A Sb atom occupying a Hf lattice site in ordered Hf0.5Zr0.5O2 in Pc (net spin 1 μB at charge 0 and 0 μB at charge -1) was studied in HISS (remark: one charge is never the lowest (negative U); such values missed their lab check), where its relaxation energy (charge 0, from the geometry of charge -1) equals 1.28 eV, its Huang Rhys factor (charge 0, from the geometry of charge -1) equals 27, its effective phonon energy (charge 0, along the 0/-1 configuration coordinate) equals 42 meV, its relaxation energy (charge -1, from the geometry of charge 0) equals 1.35 eV, its Huang Rhys factor (charge -1, from the geometry of charge 0) equals 31 and its effective phonon energy (charge -1, along the 0/-1 configuration coordinate) equals 39 meV. Within HSE06 hybrid DFT, a pair made of the H interstitial and a F atom occupying an O lattice site in zircon (ZrSiO4) (charge -1, spin 1/2, about C1 symmetry, nucleus: Zr with 7 O at 2.19 to 2.35 Å and 1 F at 2.30 Å, with the most spin) (remark: not checked against measurements) is found to have a quadrupole coupling eQVzz/h of ⁹¹Zr of -45.9 MHz and a field-gradient asymmetry η of 0.63.